| Compound | Symmetry | System | Functional | Result |
|---|---|---|---|---|
| Mn2FePtNi4Pd4 | P1, No. 1 | - | HSE12s | calculated VBM–CBM gap 0.0 eV |
| Mo5RuAl2 | P-4m2, No. 115 | Al-site Ge, on 1 of 8 sublattice sites | HSE06 hybrid DFT | D(E) averaged from about 0.4 eV below to about 0.4 eV above EF 0.436 states/eV per atom |